DFT results

At the PBEsol level, Ba2YNbO6 (Fm-3m, cubic) shows a ΔE_f of -3.20 eV per atom.